Computed values

## CrB-type YSi (Cmcm), uniaxial strain ∥ [100]: +1.6%, transverse dimensions constant
PBEsol results
electronic density of states near the Fermi level (within about 0.2 eV): 0.524 states/eV per atom
mean carrier speed at the Fermi energy: 4.379 10⁵ m/s
strain energy E_s: 2.828 meV/atom
applied uniaxial stress (σ > 0 for tension): 2.682 GPa